Calculated properties

K2TlScBr6 (Fm-3m) | PBEsol | volume per atom 36.9 Å³ per atom
LiMg2Pt (Fm-3m), -1% (111) biaxial strain | PBE | density of states N(E) averaged over approximately EF ± 0.2 eV 0.362 states/eV per atom | mean Fermi speed 8.258 10⁵ m/s | E_strained − E_unstrained 1.885 meV atom⁻¹ | average in-plane stress (tensile positive) -1.702 GPa
HfWN2 (P-6m2), uniaxial strain ∥ [0001]: -1.6% | revPBE | density of states N(E) averaged over approximately EF ± 0.2 eV 0.345 states/eV per atom
FeCo2Ni (P4/mmm), +1% (100) biaxial strain, out-of-plane dimension fixed | PBEsol | mean nearest-neighbour distance 2.468 Å | shortest Co nearest-neighbour distance 2.468 Å | longest Co–neighbour distance in the first coordination sphere 2.491 Å